crystal, system, functional, remark, Gibbs free energy of the product complex relative to the separated reactants at 25 °C [kJ/mol]
Ge–Si bond cleavage in Ge(SiH3)(OH)2-SiH3 (a cluster model of SiGe) by F⁻ in aqueous solution, "2 further explicit waters, etchant at 1 mol/L, associative path", ωB97M-V/C-PCM//B3LYP-D4, this method missed its lab check, -18.4
the aqueous cleavage of the Si-O bond of Si(OPO(OH)2)(OSiH3)2-OSiH3 (a cluster model of SiO2) by HF with H3O⁺, "3 further explicit waters, etchant at 1 mol/L, its parts already together, associative path", ωB97M-V/SMD//B3LYP-D4, this method missed its lab check, -5.1
aqueous reaction of H3PO4 with Si(NH2)(OH)2–NH2 (a molecular model of silicon nitride) to cleave the Si–N linkage, "3 further explicit waters, etchant at 1 mol/L, associative path", r²SCAN-D4/SMD//B3LYP-D4, this method missed its lab check, -113.1
the aqueous cleavage of the Si-Si bond of SiH2-SiH2 in the ring SiH2(SiH2)4 (a cluster model of amorphous silicon) by F⁻, "3 further explicit waters, etchant at 1 mol/L, associative path", LC-ωPBE-D3(BJ)/SMD//B3LYP-D4, this method missed its lab check, -23.5